First-principles data

In16SnSe8S15 (Cm), (20-1) surface by DFT (r2SCAN) (remark: perhaps lowered by a distortion) -> E_surf 0.33 J/m2
In5Ga2AlAs8 (I-4m2), (213) surface by DFT (r2SCAN) (remark: may be polar) -> E_surf 0.77 J/m2
CdSc2SeS3 (R-3m), (01-12) surface by r2SCAN+rVV10 (remark: may be polar) -> E_surf 0.86 J/m2
(111) orthorhombic Ni₃Mn₃V₄O₁₆ surface (C222₁) by r2SCAN+U -> E_surf 1.10 J/m2
TaPd12Al3 (P4/mmm), (001) surface by DFT (r2SCAN) -> E_surf 1.59 J/m2
Yb3SiO (Pnma), (001) surface by r2SCAN+rVV10 -> E_surf 1.06 J/m2
(0001) hexagonal Sc₂Hf₃B₂C₄ surface (P6₃/mmc) by DFT (r2SCAN) -> E_surf 3.04 J/m2
(11-21) hexagonal SrCo₂Al₉ surface (P6/mmm), non-spin-polarized by DFT (r2SCAN) -> E_surf 1.48 J/m2